Calculated properties

We ran vdW-DF3-opt2 on C₁₆H₁₀ZnN₄O₂ (space group P-1, no. 2) (external pressure of 2 GPa) (remark: doubtful) and found that its electron effective mass m* is 5.98 m_0.
We ran HSE06+D3 on C₆H₄F₄Br₂Bi₂ (space group P-1, no. 2) (remark: doubtful) and found that its electron effective mass m* is 1.91 m_0.
When CaZnPH (space group R-3m) is calculated with HSE, the electron effective mass m* is 0.41 m_0.
We ran GGA-PBEsol on Na₂Ba₂UO₂S₄ (space group P-1, no. 2) (remark: doubtful) and found that its electron effective mass m* is 6.43 m_0.
When Sc₃IrO₆ (space group R-3, no. 148) (+1% (0001) biaxial strain, out-of-plane dimension fixed) is calculated with GGA-PBEsol (remark: doubtful), the electron effective mass m* is 2.55 m_0.
We ran LDA on C₁₀H₆O₆ (space group C2/c, no. 15) (external pressure of 1.5 GPa) and found that its electron effective mass m* is 2.87 m_0.
When C5H3I2N (space group Fmm2) (-0.75% uniaxial strain along [100]) is calculated with rVV10, the electron effective mass m* is 0.85 m_0.
When Na2H4InO4Br (space group P4/nmm) is calculated with GAM, the electron effective mass m* is 0.43 m_0.